First-principles data

formula & symmetry & functional & result \\
\hline
CaIr$_4$Si$_3$ & P4/mmm, #123 & DFT-r2SCAN & average Bader charge of Ca 1.41 e; average Bader charge of Ir -1.30 e; average Bader charge of Si 1.26 e \\
Ba$_5$Ga$_5$Sb & P-6m2, #187 & DFT-r2SCAN & average Bader charge of Ba 1.10 e; average Bader charge of Ga -0.71 e; average Bader charge of Sb -1.94 e \\
Rb$_2$ZnBiH & P2$_1$/m, #11 & r²SCAN+rVV10 & average Bader charge of Rb 0.74 e; average Bader charge of Zn 0.20 e; average Bader charge of Bi -1.12 e; average Bader charge of H -0.56 e \\
Co12Pt17 & I-43m & DFT-r2SCAN & average Bader charge of Co 0.51 e; average Bader charge of Pt -0.36 e \\
C14 Laves phase ThMn$_2$ & P6$_3$/mmc, #194 & DFT-r2SCAN & average Bader charge of Th 0.84 e; average Bader charge of Mn -0.42 e \\
NbW2Cr & F-43m & DFT-r2SCAN & average Bader charge of Nb 0.75 e; average Bader charge of W -0.48 e; average Bader charge of Cr 0.21 e \\
Y$_4$MgRuZn$_2$ & R-3m, #166 & DFT-r2SCAN & average Bader charge of Y 1.39 e; average Bader charge of Mg 0.39 e; average Bader charge of Ru -2.38 e; average Bader charge of Zn -1.80 e \\
YPtAl & Pnma, #62 & DFT-r2SCAN & average Bader charge of Y 1.71 e; average Bader charge of Pt -3.19 e; average Bader charge of Al 1.48 e \\
Ta$_3$CoB$_7$ & Cmcm, #63 & DFT-r2SCAN & average Bader charge of Ta 1.57 e; average Bader charge of Co 0.20 e; average Bader charge of B -0.70 e \\
V$_3$NiPt$_4$ & Pmmm, #47 & DFT-r2SCAN & average Bader charge of V 1.21 e; average Bader charge of Ni 0.09 e; average Bader charge of Pt -0.93 e \\
AgRe$_4$O$_8$F$_{13}$ & C2, #5 & r²SCAN+rVV10 & average Bader charge of Ag 0.90 e; average Bader charge of Re 3.20 e; average Bader charge of O -0.70 e; average Bader charge of F -0.63 e \\
UCr$_2$Na$_2$Se$_6$ & C2/m & DFT-r2SCAN & average Bader charge of Na 0.86 e; average Bader charge of Cr 1.26 e; average Bader charge of U 1.97 e; average Bader charge of Se -1.04 e \\
NaHF2 & Pnnm & DFT-r2SCAN & average Bader charge of Na 0.91 e; average Bader charge of H 0.73 e; average Bader charge of F -0.82 e \\
BaLaCu2Sb2 & P-3m1 & r²SCAN+rVV10 & average Bader charge of Ba 1.28 e; average Bader charge of La 1.49 e; average Bader charge of Cu -0.36 e; average Bader charge of Sb -1.03 e \\
Sr$_3$Pt$_8$Sn & R3m, #160 & DFT-r2SCAN & average Bader charge of Sr 1.38 e; average Bader charge of Pt -0.60 e; average Bader charge of Sn 0.67 e \\
HfNi$_6$Ga & P4/mmm, #123 & DFT-r2SCAN & average Bader charge of Hf 1.60 e; average Bader charge of Ni -0.34 e; average Bader charge of Ga 0.44 e \\
La2Pt3Sn & P63/mmc & DFT-r2SCAN & average Bader charge of La 1.69 e; average Bader charge of Pt -1.08 e; average Bader charge of Sn -0.13 e \\
LaY$_4$Sc$_2$ & P1, #1 & DFT-r2SCAN & average Bader charge of La 0.05 e; average Bader charge of Y 0.30 e; average Bader charge of Sc -0.62 e \\
Na$_3$Li$_3$V$_2$F$_{12}$ & R-3c, #167 & r²SCAN+U & average Bader charge of Na 0.91 e; average Bader charge of Li 0.91 e; average Bader charge of V 2.12 e; average Bader charge of F -0.81 e \\
ScAgZn$_4$ & F-43m, #216 & DFT-r2SCAN & average Bader charge of Sc 1.52 e; average Bader charge of Ag -0.35 e; average Bader charge of Zn -0.29 e \\
TlPbFeBr$_5$ & C2/c, #15 & r²SCAN+U+rVV10 & average Bader charge of Tl 0.73 e; average Bader charge of Pb 1.21 e; average Bader charge of Fe 1.21 e; average Bader charge of Br -0.63 e \\
SrCu$_2$GeS$_4$ & Pmn2$_1$, #31 & DFT-r2SCAN & average Bader charge of Sr 1.57 e; average Bader charge of Cu 0.51 e; average Bader charge of Ge 1.39 e; average Bader charge of S -1.00 e \\
LiYGe$_2$O$_6$ & C2/c, #15 & DFT-r2SCAN & average Bader charge of Li 0.91 e; average Bader charge of Y 2.28 e; average Bader charge of Ge 2.50 e; average Bader charge of O -1.36 e \\
HNO3 & P21/c & r²SCAN+rVV10 & average Bader charge of N 0.91 e; average Bader charge of H 0.66 e; average Bader charge of O -0.52 e \\
ZrIrIn$_5$ & P4/mmm, #123 & DFT-r2SCAN & average Bader charge of Zr 1.22 e; average Bader charge of Ir -1.34 e; average Bader charge of In 0.02 e \\
Zr$_2$CoGe & Pmn2$_1$, #31 & DFT-r2SCAN & average Bader charge of Zr 1.43 e; average Bader charge of Co -1.36 e; average Bader charge of Ge -1.51 e \\
MgAg$_3$Zn$_4$ & Immm, #71 & DFT-r2SCAN & average Bader charge of Mg 1.58 e; average Bader charge of Ag -0.60 e; average Bader charge of Zn 0.05 e \\
NiRhSe$_6$ & P-1, #2 & DFT-r2SCAN & average Bader charge of Ni 0.41 e; average Bader charge of Rh 0.32 e; average Bader charge of Se -0.12 e \\
C$_6$H$_2$O$_2$Cl$_4$·3H$_2$O & P-1, #2 & r²SCAN+rVV10 & average Bader charge of C 0.32 e; average Bader charge of H 0.64 e; average Bader charge of O -1.24 e; average Bader charge of Cl -0.20 e \\
ordered Pt$_2$Ga$_{0.5}$Al$_{0.5}$ & Cmcm, #63 & DFT-r2SCAN & average Bader charge of Pt -0.78 e; average Bader charge of Ga 0.94 e; average Bader charge of Al 2.18 e \\
Rb$_3$GdF$_6$ & C2, #5 & DFT-r2SCAN & average Bader charge of Rb 0.91 e; average Bader charge of Gd 2.30 e; average Bader charge of F -0.84 e \\
LaMgAgSn$_2$ & I-4m2, #119 & DFT-r2SCAN & average Bader charge of La 1.47 e; average Bader charge of Mg 1.52 e; average Bader charge of Ag -0.61 e; average Bader charge of Sn -1.19 e \\